Simulation summary

PaPS (space group Cmmm), without spin polarization by r2SCAN+rVV10 → shear modulus 68.5 GPa, Young's modulus 173 GPa
Mo4U2K6O21 (space group P-1) by r2SCAN+rVV10 → shear modulus 11 GPa, Young's modulus 30 GPa
CaNiSi2O6 (space group C2/c) by r2SCAN+U → shear modulus 69.6 GPa, Young's modulus 176 GPa
defect chalcopyrite In2HgTe4 by r2SCAN+rVV10 → shear modulus 15 GPa, Young's modulus 38 GPa
Cu2La2Br (space group P-6m2), without spin polarization by DFT (r2SCAN) → shear modulus 13 GPa, Young's modulus 37 GPa
LaAgCs2Cl6 (space group Fm-3m) by DFT (r2SCAN) → shear modulus 9 GPa, Young's modulus 23 GPa
Al2ScLu (space group Fm-3m) by DFT (r2SCAN) → shear modulus 47 GPa, Young's modulus 118 GPa
FeVB2 (space group Pmma) by DFT (r2SCAN) → shear modulus 204 GPa, Young's modulus 488 GPa